Simulation summary

According to LDA, TaMnS₄ in P2/m (remark: doubtful: it includes the strain energy of another functional's geometry) has an energy of mixing from MnS2 and TaS2 in the R-3m structure of 62.52 meV/atom.